{"compound": "slab model of the orthorhombic Pca21 Hf₀.₅Zr₀.₅O₂ (001) surface (free-standing, 6 cation layers)", "system": "polar axis along c, alternating Hf/Zr layers, uptake of 1 NH₃ per 26 Å² on each face, face polarity labels taken from the as-cut slab", "method": "r2SCAN+rVV10", "remark": "not checked against measurements", "energy of the crystal that it was cut from relative to the bulk monoclinic (P21/c) phase [meV per cation]": 39.3}
{"compound": "freestanding (001)-oriented tetragonal HfO₂ (P42/nmc) thin film with a thickness of 6 cation layers", "system": "H₂O adsorbed on both surfaces at 1 per 25 Å² each, indexed to lattice parameters 3.6, 3.6 and 5.2 Å", "method": "HSE06 on r2SCAN+rVV10 geometries", "remark": "not checked against measurements", "energy of the crystal that it was cut from relative to the bulk monoclinic (P21/c) phase [meV per cation]": 154.7}
{"compound": "slab model of the orthorhombic Pca21 ZrO₂ (001) surface (free-standing, 6 cation layers)", "system": "polar c axis, 1 O replaced by NH per 27 Å² cell on each surface, faces labeled by the as-cut polarization", "method": "r2SCAN+rVV10", "remark": "not checked against measurements", "energy of the crystal that it was cut from relative to the bulk monoclinic (P21/c) phase [meV per cation]": 34.8}